When YScRh (Pnma) is calculated with r2SCAN, the interband ε2 at 0.5 eV is 56, the interband ε2 at 0.75 eV is 36, the interband ε2 at 1 eV is 28, the interband ε2 at 1.25 eV is 27, the interband ε2 at 1.5 eV is 25 and the interband ε2 at 2 eV is 16.
When CaPd2Al4 (P42/mnm) is calculated with r2SCAN, the interband ε2 at 3 eV is 11 and the interband ε2 at 5 eV is 5.3.
We ran r2SCAN on Hf5PtZn4 (P4/mmm) and found that its interband ε2 at 3 eV is 13 and its interband ε2 at 5 eV is 9.4.
When La2RhIrB2N2 (P-4m2) is calculated with r2SCAN, the interband ε2 at 3 eV is 13 and the interband ε2 at 5 eV is 7.2.